SrOsO3 in C2/m, (001) surface, 16.4 Å film by PBEsol -> ionization energy 4.14 eV